Computed values

Calculations on the polar Pca2₁ phase of Hf0.5Zr0.5O2 with 6.25 cat.% Dy and compensating vacancies on 1.56% of O sites (zero external stress, single Hf15Zr15Dy2O63 SQS cell, lowest-lying free (unconstrained) switching path found, 32-f.u. cell) with GGA-PBEsol (remark: not checked against measurements) yield a transition-state energy for polarization switching, relative to the initial polar state of 38.7 meV per formula unit. With r²SCAN, we obtain for polar o-phase (Pca21) Hf0.25Zr0.75O2 containing uncompensated O vacancies at a site concentration of 4.69% (cell relaxed to zero stress, single Zr24Hf8O61 SQS, all units switched together via the tetragonal structure) (remark: not checked against measurements) a transition-state energy for polarization switching, relative to the initial polar state of 49.7 meV per formula unit, a ΔE(reversed − initial), same dopant site occupancy of 0.6 meV per formula unit and a c-axis spontaneous polarization, half the polarization change on switching of 54.5 μC cm⁻². Calculations on the polar Pca2₁ phase of Hf0.5Zr0.5O2 with 6.25 cat.% Ca and compensating vacancies on 3.12% of O sites (zero stress, single Hf15Zr15Ca2O62 SQS cell, homogeneous polarization switching with polar and spacer layers interchanged) with r2SCAN+rVV10 (remark: not checked against measurements) yield a transition-state energy for polarization switching, relative to the initial polar state of 54.5 meV per formula unit, a ΔE(reversed − initial), same dopant site occupancy of 44.1 meV per formula unit and a c-axis spontaneous polarization, half the polarization change on switching of 44.4 μC cm⁻². Calculations on Pca2_1 HfO2:Si with 3.12% Si on the cation sublattice and 3.12% uncompensated O vacancies on the O sublattice (zero external stress, single Hf31SiO62 SQS cell, lowest-lying free (unconstrained) switching path found, 32-f.u. cell) with r²SCAN (remark: not checked against measurements; the saddle is unconfirmed; a path that begins at a vacancy wasn't tried) yield a transition-state energy for polarization switching, relative to the initial polar state of 43.1 meV per formula unit. Calculations on Hf0.5Zr0.5O2:C (Pca2₁, C on 3.12% of cation sites) (zero external stress, single Zr16Hf15CO64 SQS cell, lowest-lying free (unconstrained) switching path found, 32-f.u. cell) with GGA-PBEsol (remark: not checked against measurements) yield a transition-state energy for polarization switching, relative to the initial polar state of 65.2 meV per formula unit. Calculations on the polar Pca2₁ phase of HfO2 with 3.12 cat.% Ca and compensating vacancies on 1.56% of O sites ((111) film, ε_xx = ε_yy = +1%, single SQS cell (Hf31CaO63), lowest unconstrained switching pathway found, 32 f.u. switched) with r2SCAN+rVV10 (remark: not checked against measurements) yield a transition-state energy for polarization switching, relative to the initial polar state of 53.8 meV per formula unit. With HSE06 on r2SCAN+rVV10 geometries, we obtain for polar o-Hf0.5Zr0.5O2 co-doped on the cation sublattice with Lu (6.25%) and Ta (6.25%) (zero external stress, single Hf14Zr14Lu2Ta2O64 SQS cell, concerted ferroelectric switching by O migration across the cation layers via Pbcm) (remark: not checked against measurements) a transition-state energy for polarization switching, relative to the initial polar state of 177.6 meV per formula unit. With HSE06 on r2SCAN+rVV10 geometries, we obtain for wurtzite AlN with In on 33.3% of the cation sites ((0001) film at +3% biaxial strain, one quasi-random Al32In16N48 cell, uniform polarization reversal through the layered hexagonal structure) (remark: not checked against measurements) a transition-state energy for polarization switching, relative to the initial polar state of 334.6 meV per formula unit. With r2SCAN+rVV10, we obtain for ZrO2 (polar orthorhombic, Pca2_1) co-doped with La on 3.12% and Ga on 3.12% of cation sites, with charge-compensating vacancies on 1.56% of the O sublattice (cell relaxed to zero stress, single Zr30LaGaO63 SQS, all units switched together via the tetragonal structure) (remark: not checked against measurements) a transition-state energy for polarization switching, relative to the initial polar state of 26.9 meV per formula unit, a ΔE(reversed − initial), same dopant site occupancy of 20.5 meV per formula unit and a c-axis spontaneous polarization, half the polarization change on switching of 47.6 μC cm⁻². Calculations on wurtzite-structure AlN with 16.7% of its cation sites occupied by Y ((0001) film, ε_xx = ε_yy = -2%, single SQS cell (Al40Y8N48), lowest unconstrained switching pathway found, 48 f.u. switched) with GGA-PBEsol (remark: not checked against measurements) yield a transition-state energy for polarization switching, relative to the initial polar state of 64.2 meV per formula unit. With r2SCAN+rVV10, we obtain for polar o-ZrO2 co-doped on the cation sublattice with Gd (12.5%) and Nb (12.5%) (zero external stress, single Zr24Gd4Nb4O64 SQS cell, lowest-lying free (unconstrained) switching path found, 32-f.u. cell) (remark: not checked against measurements; the saddle is unconfirmed) a transition-state energy for polarization switching, relative to the initial polar state of 8.0 meV per formula unit. Calculations on the polar Pca2₁ phase of Hf0.5Zr0.5O2 with 6.25 cat.% Al and compensating vacancies on 1.56% of O sites ((111) film, ε_xx = ε_yy = -1%, single SQS cell (Hf15Zr15Al2O63), lowest unconstrained switching pathway found, 32 f.u. switched) with HSE06 on r2SCAN+rVV10 geometries (remark: not checked against measurements) yield a transition-state energy for polarization switching, relative to the initial polar state of 15.6 meV per formula unit. With LDA, we obtain for polar orthorhombic (Pca21) HfO2 with Y on 3.12% of the cation sites, Gd on 3.12% of the cation sites and compensating vacancies on 1.56% of the O sites (stress-free, one quasi-random Hf30YGdO63 cell, uniform polarization reversal with oxygen crossing the cation planes, through Pbcm) (remark: not checked against measurements) a transition-state energy for polarization switching, relative to the initial polar state of 159.8 meV per formula unit, a ΔE(reversed − initial), same dopant site occupancy of 2.8 meV per formula unit and a c-axis spontaneous polarization, half the polarization change on switching of 66.8 μC cm⁻². Calculations on polar orthorhombic (Pca21) ZrO2 with Ce on 6.25% of the cation sites ((001) film at +1% biaxial strain, one quasi-random Zr30Ce2O64 cell, uniform polarization reversal through the tetragonal structure) with HSE06 on r2SCAN+rVV10 geometries (remark: not checked against measurements) yield a transition-state energy for polarization switching, relative to the initial polar state of 33.8 meV per formula unit. With GGA-PBEsol, we obtain for wurtzite-structure Al0.83Sc0.17N with 8.33% of its cation sites occupied by Gd (zero external stress, single Al36Sc8Gd4N48 SQS cell, lowest-lying free (unconstrained) switching path found, 48-f.u. cell) (remark: not checked against measurements) a transition-state energy for polarization switching, relative to the initial polar state of 61.3 meV per formula unit. With GGA-PBEsol, we obtain for wurtzite AlN with Ca on 16.7% of the cation sites and V on 8.33% of the cation sites (stress-free, one quasi-random Al36Ca8V4N48 cell, uniform polarization reversal through the layered hexagonal structure) (remark: not checked against measurements) a transition-state energy for polarization switching, relative to the initial polar state of 181.8 meV per formula unit, a ΔE(reversed − initial), same dopant site occupancy of 18.0 meV per formula unit and a c-axis spontaneous polarization, half the polarization change on switching of 125.3 μC cm⁻². With r²SCAN, we obtain for wurtzite-type AlN with lithium substituted on 4.17% and titanium on 8.33% of the cation sites (unstressed, one Al42Ti4Li2N48 SQS, uniform polarity inversion across the flat-layer hexagonal state) (remark: not checked against measurements) a transition-state energy for polarization switching, relative to the initial polar state of 159.4 meV per formula unit, a ΔE(reversed − initial), same dopant site occupancy of -5.0 meV per formula unit and a c-axis spontaneous polarization, half the polarization change on switching of 130.9 μC cm⁻². Calculations on the polar Pca2₁ phase of ZrO2 with 6.25 cat.% Y and compensating vacancies on 1.56% of O sites ((001) epitaxial film, biaxial strain of -2%, alloy modelled by one Zr30Y2O63 SQS, spatially uniform switching where the spacer layers turn polar and the polar layers turn into spacers) with r2SCAN+rVV10 (remark: not checked against measurements) yield a transition-state energy for polarization switching, relative to the initial polar state of 37.2 meV per formula unit, a ΔE(reversed − initial), same dopant site occupancy of 22.3 meV per formula unit and a c-axis spontaneous polarization, half the polarization change on switching of 53.2 μC cm⁻². With LDA, we obtain for wurtzite Zn0.67Mg0.33O with Na on 4.17% of the cation sites and compensating vacancies on 2.08% of the O sites (stress-free, one quasi-random Zn30Mg16Na2O47 cell, lowest unconstrained path found for polarization reversal in 48 formula units) (remark: not checked against measurements; its saddle is one of uniform reversal) a transition-state energy for polarization switching, relative to the initial polar state of 42.0 meV per formula unit. Calculations on wurtzite-structure Al0.67Sc0.33N with 8.33% of its cation sites occupied by La (film orientation (0001), biaxial strain +1%, one Al28Sc16La4N48 SQS, switching path: uniform, via layered hexagonal) with HSE06 on r2SCAN+rVV10 geometries (remark: not checked against measurements) yield a transition-state energy for polarization switching, relative to the initial polar state of 244.1 meV per formula unit. Calculations on polar o-ZrO2 co-doped on the cation sublattice with Sc (6.25%) and Ta (6.25%) (zero stress, single Zr28Sc2Ta2O64 SQS cell, homogeneous polarization switching with polar and spacer layers interchanged) with r2SCAN+rVV10 (remark: not checked against measurements; another path to the same state is lower) yield a transition-state energy for polarization switching, relative to the initial polar state of 92.8 meV per formula unit. Calculations on the polar Pca2₁ phase of HfO2 with 3.12 cat.% Sr and compensating vacancies on 1.56% of O sites ((001) epitaxial film, biaxial strain of -2%, alloy modelled by one Hf31SrO63 SQS, spatially uniform switching where the spacer layers turn polar and the polar layers turn into spacers) with LDA (remark: not checked against measurements) yield a transition-state energy for polarization switching, relative to the initial polar state of 78.4 meV per formula unit, a ΔE(reversed − initial), same dopant site occupancy of 29.2 meV per formula unit and a c-axis spontaneous polarization, half the polarization change on switching of 57.4 μC cm⁻². Calculations on wurtzite Al0.75Sc0.25N with Zn on 12.5% of the cation sites and compensating vacancies on 4.17% of the N sites (zero external stress, single Al30Sc12Zn6N46 SQS cell, lowest-lying free (unconstrained) switching path found, 48-f.u. cell) with r2SCAN+rVV10 (remark: not checked against measurements) yield a transition-state energy for polarization switching, relative to the initial polar state of 55.0 meV per formula unit. Calculations on polar o-HfO2 co-doped on the cation sublattice with Lu (12.5%) and Nb (12.5%) (zero external stress, single Hf24Lu4Nb4O64 SQS cell, lowest-lying free (unconstrained) switching path found, 32-f.u. cell) with LDA (remark: not checked against measurements) yield a transition-state energy for polarization switching, relative to the initial polar state of 49.6 meV per formula unit.